With r²SCAN, we obtain for Sb substituting for S in K2WO3S in P-1 (1 in 4) a ΔE_sub of 3.53 eV.
With r²SCAN, we obtain for CoFe₆Ge in C2/m a unit-cell parameter a of 7.022 angstrom, a b-axis lattice constant of 4.053 angstrom, a c of 7.056 angstrom, a calculated density of 8.187 g/cc, an avg. NN distance rNN of 2.450 angstrom and a mean interatomic distance between iron and its 8 nearest neighbouring atoms of 2.487 angstrom.
Calculations on La substituting for Ba in BaMnAl3 in Pm-3m (1 in 8) with GGA-PBEsol (remark: doubtful) yield a N(E) within ~0.4 eV of EF of 0.422 states/eV per atom.
Calculations on ZnZr₆Sb₂ in P6̄2m with OFR2 yield a calculated VBM–CBM gap of 0.00 eV.
With vdW-DF-cx, we obtain for a (110) slab of AlCuPtMn in F4̄3m (d_slab = 10.6 Å) a net magnetization of 0.96 μB/atom.
Calculations on Be₄SbAsN₆ in Cm with PBEsol+D3(BJ) yield a directional harmonic mean hole mass ⟨1/mh*⟩⁻¹ of 0.657 m_e and a formation energy referenced to the Cmc21 phases of Be₂SbN₃ and Be₂AsN₃ of 7.537 meV/atom.
Calculations on a sheet of Pd2S3 in Pmmn (1 layer) with HSE06+D3 yield an ionization potential (IP) of 5.72 eV.
Calculations on the (001) surface of Ti2Pt3 in Cmcm (6.9 Å film) with HSE06 yield a calculated VBM–CBM gap of 0.00 eV.
Calculations on Sn₃CdSe₄ in P4/mmm with r²SCAN yield a unit-cell parameter a of 4.214 angstrom and a c of 11.82 angstrom.
Calculations on Cs2MnI6 in Fm-3m with GGA-PBEsol yield a bulk modulus of 12 GPa.
With HSE06+D3(BJ), we obtain for Ge incorporated on the Te sublattice in Sb₂Se₂Te in R3m (1/7 substitution) (remark: doubtful: it includes the strain energy of another functional's geometry) a ΔE_sub of 1.43 eV.
With r²SCAN, we obtain for V substituting for Si in CaMnSi2O6 in C2/c (1 in 8) (remark: not the ground state) a total magnetic moment per cell of 21 Bohr magnetons and a maximum site-projected spin moment of 4.361 Bohr magnetons.
With vdW-DF-cx, we obtain for Hg incorporated on the Zn sublattice in Cd₃ZnSe₄ in P4̄3m (1/4 substitution) (remark: doubtful: it includes the strain energy of another functional's geometry) a ΔE_sub of 0.74 eV.
With GW (G0W0 from r2SCAN), we obtain for CdS in P4₂/mnm a calculated VBM–CBM gap of 2.34 eV. In the lab, CdS (β) shows a band gap of 2.5 eV (single crystal).
With vdW-DF-cx, we obtain for the (111) surface of MnIr3 in Pm-3m (8.7 Å film) a net magnetization of 0.62 μB/atom.
Calculations on Hf substituting for Ti (14-fold site) in Ti6BSb2 in P-62m (1 in 18) with HSE06 yield a N(E) within ~0.4 eV of EF of 0.323 states/eV per atom.
With PET-MAD-S 1.6+D3(BJ) (machine-learned potential), we obtain for Pt₄Sr₃BaTe₄ in C2/m a V/N of 26.8 Å³ per atom.
Calculations on S incorporated on the Br sublattice (site 2 of 2) in Cs₅HBr₄ in Fmmm (1/12 substitution) with HSE06 yield a maximum site-projected spin moment of 0.751 Bohr magnetons.
Calculations on As incorporated on the S sublattice (site 3 of 4) in a sheet of Sn₃GeS₄Se₄ (1/12 substitution) with r²SCAN yield a work function Φ of 6.28 eV.
Calculations on B incorporated on the Si sublattice in CdLi₂SiO₄ in Pmn2₁ (1/4 substitution) with r²SCAN yield a calculated largest energy gap near the Fermi level of 2.636 eV and a calculated HOMO-LUMO energy gap ΔEHL of 0.390 eV.
With GGA-PBEsol, we obtain for a (110) slab of FeMn₂ in C2/m (d_slab = 11.7 Å) (remark: doubtful) a surface energy σ of 3.51 J/m^2.
Calculations on a (110) slab of GaNiV in I4mm (d_slab = 11.3 Å) with vdW-DF3-opt1 yield a N(E) within ~0.2 eV of EF of 0.906 states/eV per atom.
Calculations on a (110) slab of Au₃Ni in P4/mmm (d_slab = 6.1 Å) with HSE03 yield a calculated VBM–CBM gap of 0.00 eV.
Calculations on a neutral Se vacancy (site 3 of 6) in Rb₂Si₂Se₅ in C2/c (cell size N_atoms = 36) with r²SCAN yield a mean outward relaxation of the nearest neighbours around the defect of -0.407 angstrom and a maximum host-atom displacement of 1.105 angstrom.